[RPBE//rev-vdW-DF2] reaction Ru(tmm)* + O* → Ru(CH2C(CH)CH2)* + OH* on Ru(0001), tmm: trimethylenemethane (remark: this method puts whole depositions too far uphill): surface reaction energy ΔE, each adsorbate in its own cell = 0.27 eV